DFT results

crystal  space group  case  theory  remark  result
InScY₂N₄  P2/m  -0.8% biaxial strain in the (001) plane  DFT-LDA  -  direction-averaged hole mass mh (harmonic mean) 0.406 m0; E_strained − E_unstrained 2.124 meV atom⁻¹; mean in-plane stress σ∥ (positive = tensile) -3.367 GPa
Sn₃Ge₃N₈  Pm  -2% biaxial strain in the (001) plane  DFT-LDA  doubtful  direction-averaged hole mass mh (harmonic mean) 2.092 m0
ZrTiBa₂O₆  P4/mmm  -2% uniaxial strain along [100]  PBEsol+U  doubtful  direction-averaged hole mass mh (harmonic mean) 1.282 m0
BiLiO₃  R-3  -  vdW-DF-cx  doubtful  direction-averaged hole mass mh (harmonic mean) 2.938 m0
Ge₅SiN₈  R-3m  -  DFT-LDA  -  direction-averaged hole mass mh (harmonic mean) 0.773 m0
YAlO3  R32  +2.4% uniaxial strain along [1-100], other dimensions held  r2SCAN meta-GGA  doubtful  direction-averaged hole mass mh (harmonic mean) 1.730 m0
Ga3P2As  Imm2  +2.4% uniaxial strain along [001]  PBEsol+SOC  -  direction-averaged hole mass mh (harmonic mean) 0.132 m0
AlScInN3  C2/c  C2 order with 71% unlike pairs  DFT (PBEsol)  doubtful  direction-averaged hole mass mh (harmonic mean) 0.591 m0